Calculated properties

formula  system  method  remark  average energy of the next-to-lowest Zr d-derived level within the conduction band, referenced to the valence-band maximum [eV]  lower band edge of the next-to-lowest Zr d level inside the conduction band, above E_V [eV]  upper edge of the second-lowest zirconium d level in the conduction band above the valence-band maximum [eV]  fractional occupation of the second-lowest Zr d level in the CB [%]  Zr character of the second-lowest Zr d resonance in the conduction band [%]
MgZnO2 (Pmc21) with Zr on 6.25% of the Mg sites (1.3×10²¹ cm⁻³)  ordered alloy, periodic array of neutral dopants, at the undoped r2SCAN lattice, no spin-orbit coupling  DFT-r2SCAN  not checked against measurements  5.81  5.45  6.46  0.0  41